Calculated properties

gas-phase dissociative electron attachment e⁻ + Si(OMe)(OEt) → Si(OMe) + OEt⁻; CCSD(T)//ωB97X-D3(BJ) (remark: not checked against measurements); thermodynamic threshold (T = 0 K) 3.16 eV
capture of a free electron by vapor-phase GaCl2(OSiH3) with dissociation to GaCl2⁻ + SiH3O; PBE0-D3(BJ)//ωB97X-D3(BJ) (remark: not checked against measurements); thermodynamic threshold (T = 0 K) 1.21 eV
gas-phase dissociative ionization e⁻ + In(O)Me → InO + CH3⁺ + 2 e⁻; r²SCAN-D4//ωB97X-D3(BJ) (remark: not checked against measurements); thermodynamic threshold (T = 0 K) 12.31 eV
gas-phase dissociative ionization e⁻ + Ir(dmae)2 → Ir(dmae)⁺ + dmae + 2 e⁻, dmae: 2-dimethylaminoethoxo; r²SCAN-D4//ωB97X-D3(BJ) (remark: not checked against measurements); thermodynamic threshold (T = 0 K) 11.53 eV
gas-phase ion-pair formation e⁻ + AlMe(O2CH) → Al(O2CH)⁺ + CH3⁻ + e⁻; r²SCAN-D4//ωB97X-D3(BJ) (remark: not checked against measurements); thermodynamic threshold (T = 0 K) 10.17 eV
the gas-phase ion-pair formation e⁻ + GeCl3(NHMe) → GeCl2(NHMe)⁺ + Cl⁻ + e⁻; PBE0-D3(BJ)//ωB97X-D3(BJ) (remark: not checked against measurements); thermodynamic threshold (T = 0 K) 7.76 eV
gas-phase dissociative electron attachment e⁻ + RuMe(CO) → Ru(CO) + CH3⁻; B2GP-PLYP-D3(BJ)//ωB97X-D3(BJ) (remark: not checked against measurements); thermodynamic threshold (T = 0 K) 2.37 eV
gas-phase dissociative electron attachment e⁻ + RhCp(CO)(OH2) → RhCp(CO)⁻ + H2O; B2GP-PLYP-D3(BJ)//ωB97X-D3(BJ) (remark: not checked against measurements); thermodynamic threshold (T = 0 K) -0.85 eV
gas-phase ion-pair formation e⁻ + TiCpF2 → TiCpF⁺ + F⁻ + e⁻; PBE0-D3(BJ)//ωB97X-D3(BJ) (remark: not checked against measurements); thermodynamic threshold (T = 0 K) 9.20 eV
gas-phase electron-impact dissociative ionization e + TaHCl → TaCl⁺ + H + 2e; B2GP-PLYP-D3(BJ)//ωB97X-D3(BJ) (remark: not checked against measurements; a ground state's spin is unsure); thermodynamic threshold (T = 0 K) 10.25 eV
gas-phase dissociative ionization e⁻ + SnMe3(OCH2CF3) → SnMe2(OCH2CF3)⁺ + CH3 + 2 e⁻; r²SCAN-D4//ωB97X-D3(BJ) (remark: not checked against measurements); thermodynamic threshold (T = 0 K) 9.24 eV
the gas-phase dissociative electron attachment e⁻ + GeH(OMe)2 → GeH(OMe)⁻ + OCH3; r²SCAN-D4//ωB97X-D3(BJ) (remark: not checked against measurements); thermodynamic threshold (T = 0 K) 1.38 eV
gas-phase dissociative ionization e⁻ + Se(OH)(OiPr) → Se(OiPr) + OH⁺ + 2 e⁻; B2GP-PLYP-D3(BJ)//ωB97X-D3(BJ) (remark: not checked against measurements); thermodynamic threshold (T = 0 K) 15.71 eV
gas-phase ion-pair formation e⁻ + GaCl3(OMe2) → GaCl2(OMe2)⁺ + Cl⁻ + e⁻; ωB97M-V//ωB97X-D3(BJ) (remark: not checked against measurements); thermodynamic threshold (T = 0 K) 7.41 eV
the gas-phase dissociative electron attachment e⁻ + Zn(acac)2 → Zn(acac) + acac⁻, acac: acetylacetonato; B2GP-PLYP-D3(BJ)//ωB97X-D3(BJ) (remark: not checked against measurements); thermodynamic threshold (T = 0 K) 1.59 eV
electron-impact fragmentation of Ru(NH2)2 gas into the positive ion Ru(NH2)⁺ and the negative ion NH2⁻; B2GP-PLYP-D3(BJ)//ωB97X-D3(BJ) (remark: not checked against measurements; a ground state's spin is unsure); thermodynamic threshold (T = 0 K) 9.78 eV
the gas-phase dissociative electron attachment e⁻ + InCl2(OH) → InCl(OH) + Cl⁻; PBE0-D3(BJ)//ωB97X-D3(BJ) (remark: not checked against measurements); thermodynamic threshold (T = 0 K) 0.12 eV
the gas-phase dissociative ionization e⁻ + SiF3(OtBu) → SiF2(OtBu) + F⁺ + 2 e⁻; ωB97M-V//ωB97X-D3(BJ) (remark: not checked against measurements); thermodynamic threshold (T = 0 K) 24.51 eV
HOCHCH2OH + H⁺ + 2e⁻ channel in the electron ionization of gas-phase HOCH2CH2OH, parent molecule: ethylene glycol; r²SCAN-D4//ωB97X-D3(BJ); thermodynamic threshold (T = 0 K) 17.35 eV
gas-phase electron-impact dissociative ionization e + PFBr2 → PFBr⁺ + Br + 2e; B2GP-PLYP-D3(BJ)//ωB97X-D3(BJ) (remark: not checked against measurements); thermodynamic threshold (T = 0 K) 11.30 eV
gas-phase dissociative ionization e⁻ + BMeF2 → BMeF + F⁺ + 2 e⁻; PBE0-D3(BJ)//ωB97X-D3(BJ) (remark: not checked against measurements); thermodynamic threshold (T = 0 K) 24.64 eV
dissociative attachment process e + SiH3(OAc) → H⁻ + SiH2(OAc) in the gas phase; PBE0-D3(BJ)//ωB97X-D3(BJ) (remark: not checked against measurements); thermodynamic threshold (T = 0 K) 3.18 eV
the gas-phase dissociative electron attachment e⁻ + IrCp(CO)(CNMe) → IrCp(CNMe)⁻ + CO, CNMe: methyl isocyanide; PBE0-D3(BJ)//ωB97X-D3(BJ) (remark: not checked against measurements); thermodynamic threshold (T = 0 K) 1.79 eV
TaOI + I⁺ + 2e⁻ channel in the electron ionization of gas-phase TaOI2; B2GP-PLYP-D3(BJ)//ωB97X-D3(BJ) (remark: not checked against measurements; includes a large, rough spin-orbit shift; a ground state's spin is unsure); thermodynamic threshold (T = 0 K) 14.20 eV